Within r2SCAN+rVV10, a rutile TiO2/GeO2 (100) superlattice (period of 3 + 3 cation planes, relaxed to zero stress) (remark: not checked against measurements) is found to have an energy above the phase-separated mixture of 0.5 rutile TiO2 and 0.5 rutile GeO2 of 13.6 meV per formula unit.